surface step CHCHCHCCHCO* + O* → CCHCHCCHCO* + OH* on the (111) face of iridium
functional: harmonic transition-state theory on optB88-vdW//rev-vdW-DF2
remark: the same calculation in rev-vdW-DF2 missed its lab check on barriers
log10 of the forward rate constant in s⁻¹ at 200 °C, per site at unit coverages: -3.2
log10 of the forward rate constant in s⁻¹ at 300 °C, per site at unit coverages: -0.2
log10 of the forward rate constant in s⁻¹ at 400 °C, per site at unit coverages: 2.0
log10 kb (s⁻¹ per site, unit coverages) at 300 °C: 1.4

reaction Rh(acac)* → Rh(CH3C(O)CHC(CH2)O)* + H* on Rh(111), acac: acetylacetonate
functional: harmonic transition-state theory on rev-vdW-DF2
remark: this method missed its lab check on barriers
log₁₀ of the forward rate constant kf (s⁻¹) at 200 °C: 9.9
log₁₀ of the forward rate constant kf (s⁻¹) at 300 °C: 10.3
log₁₀ of the forward rate constant kf (s⁻¹) at 400 °C: 10.6
log10 kb (s⁻¹ per site, unit coverages) at 300 °C: 5.5

the reaction CH3CHNCH3* → CH3CNCH3* + H* on Al-terminated RuAl(100)
functional: harmonic transition-state theory on rev-vdW-DF2
remark: this method missed its lab check on barriers
log₁₀ of the forward rate constant kf (s⁻¹) at 200 °C: 9.9
log₁₀ of the forward rate constant kf (s⁻¹) at 300 °C: 10.5
log₁₀ of the forward rate constant kf (s⁻¹) at 400 °C: 11.0
log10 kb (s⁻¹ per site, unit coverages) at 300 °C: 8.5
log10 of the reactive sticking probability at 300 °C: 0.0

the reaction CH3CH2I* → CH2CH2I* + H* on Ru(0001)
functional: harmonic transition-state theory on optB88-vdW//rev-vdW-DF2
remark: the same calculation in rev-vdW-DF2 missed its lab check on barriers; the saddle is mainly another motion than the bond's breaking; a reactant or product has no intact minimum; further bonds break past the saddle
log₁₀ of the forward rate constant kf (s⁻¹) at 200 °C: 12.5
log₁₀ of the forward rate constant kf (s⁻¹) at 300 °C: 12.6
log₁₀ of the forward rate constant kf (s⁻¹) at 400 °C: 12.7
log10 of the reactive sticking probability at 300 °C: 0.0

the reaction H2* + F* → HF* + H* on Si-terminated hexagonal MoSi2(10-11)
functional: harmonic transition-state theory on RPBE//rev-vdW-DF2
remark: DFT didn't follow the whole path
log10 of the forward rate constant in s⁻¹ at 200 °C, per site at unit coverages: -6.1
log10 of the forward rate constant in s⁻¹ at 300 °C, per site at unit coverages: -3.4
log10 of the forward rate constant in s⁻¹ at 400 °C, per site at unit coverages: -1.5
log10 kb (s⁻¹ per site, unit coverages) at 300 °C: 4.0

the reaction Si2* → 2 Si* on Al-terminated Al3Ti(110)
functional: harmonic transition-state theory on optB88-vdW//rev-vdW-DF2
remark: the same calculation in rev-vdW-DF2 missed its lab check on barriers
log₁₀ of the forward rate constant kf (s⁻¹) at 200 °C: 10.2
log₁₀ of the forward rate constant kf (s⁻¹) at 300 °C: 10.7
log₁₀ of the forward rate constant kf (s⁻¹) at 400 °C: 11.0
log10 kb (s⁻¹ per site, unit coverages) at 300 °C: 8.9

reaction Mo(N(CH3)2)4* → Mo(N(CH3)2)3* + N(CH3)2* on Mo(321)
functional: harmonic transition-state theory on rev-vdW-DF2
remark: this method missed its lab check on barriers; no saddle, as the path falls straight to the products
log₁₀ of the forward rate constant kf (s⁻¹) at 200 °C: 11.8
log₁₀ of the forward rate constant kf (s⁻¹) at 300 °C: 12.0
log₁₀ of the forward rate constant kf (s⁻¹) at 400 °C: 12.0
log10 kb (s⁻¹ per site, unit coverages) at 300 °C: -8.3
log10 of the reactive sticking probability at 300 °C: 0.0

elementary step RhCl(CO)2* → RhCl(CO)* + CO* on RhAl(110) with mixed Al/Rh termination
functional: harmonic transition-state theory on optB88-vdW//rev-vdW-DF2
remark: the same calculation in rev-vdW-DF2 missed its lab check on barriers; it probably has a faster way to split
log₁₀ of the forward rate constant kf (s⁻¹) at 200 °C: 11.1
log₁₀ of the forward rate constant kf (s⁻¹) at 300 °C: 11.5
log₁₀ of the forward rate constant kf (s⁻¹) at 400 °C: 11.7
log10 kb (s⁻¹ per site, unit coverages) at 300 °C: 4.7
log10 of the reactive sticking probability at 300 °C: 0.0